Computed values

* 1T-HfS2 (P-3m1), sheet, 2 layers: PBE0@PBE E_vac − E_CBM 4.5 eV
* AlHfN₂F(112̄0) surface (P6̄m2), slab thickness = 10.0 Å: DFT-PBE E_vac − E_CBM 3.8 eV
* Fe₂CoAl (P4/mmm): DFT-PBE average DOS within approximately ±0.4 eV of the Fermi level 0.854 states/eV per atom, spin polarisation in the vicinity of the Fermi level -55.98 %, maximum site-projected spin moment 2.443 Bohr magnetons
* TaWSe₄ (P6̄m2), molybdenum substitutional on tungsten, on 1 of 4 sublattice sites: PBE+D3(BJ) average DOS within approximately ±0.4 eV of the Fermi level 0.367 states/eV per atom
* PbSiGe2 (P3m1), (11-20) surface, 6.2 Å film: DFT-PBEsol average DOS within approximately ±0.2 eV of the Fermi level 0.321 states/eV per atom
* layered LiMoO2 (R-3m), (11-20) surface, 6.9 Å film: DFT-PBEsol (remark: doubtful) average DOS within approximately ±0.2 eV of the Fermi level 0.166 states/eV per atom
* In₆PN₅(101̄0) surface (P31m), slab thickness = 10.9 Å: DFT-HSE06 (remark: doubtful: the step to a band edge, which was taken from another method's bands, may not hold here) calculated energy gap 1.1 eV
* Al₂GaP₂As(112̄0) surface (P3m1), slab thickness = 3.9 Å: SCAN ionisation energy 6.1 eV
* BeTiB(112̄0) surface (P6̄m2), slab thickness = 6.6 Å: DFT (LDA) (remark: doubtful: it includes the strain energy of another functional's geometry) E_surf 3.6 J/m²
* WMo₃S₈ (Pmm2), neutral antisite tungsten on the molybdenum sublattice (site 1 of 3), 24-atom supercell, elemental reference states: PBE+D3(BJ) E_f 0.2 eV
* Ni2GeSi (P21/m): PW91 average DOS within approximately ±0.2 eV of the Fermi level 0.287 states/eV per atom
* TaAsO5 (P4/nmm), neutral Ta vacancy, 28-atom cell, from the pure elements: MACE-MPA-0 (machine-learned potential) E_f 18.2 eV
* body-centered tetragonal indium metal: DFT-PBEsol crystal density 7.470 g/cc, mean interatomic distance between indium and its 12 nearest neighbouring atoms 3.316 Å [expt.: density 7.31 g/cm³ (A6, 298 K)]
* nisbite (nickel diantimonide), (010) face, slab thickness = 9.5 Å: DFT-PBE E_surf 0.7 J/m²
* Pb₂TeSe (P4/mmm): DFT-r2SCAN mixing enthalpy with respect to Fm3̄m PbTe and Fm3̄m PbSe 34.91 meV/atom
* Sn₅PbS₄Se₂ (Amm2): r2SCAN+rVV10 (remark: doubtful: the cell and its end members may not have kept one structure) mixing enthalpy with respect to I4/mmm Pb₃S₂Se and I4/mmm Sn₃S₂Se -1.016 meV/atom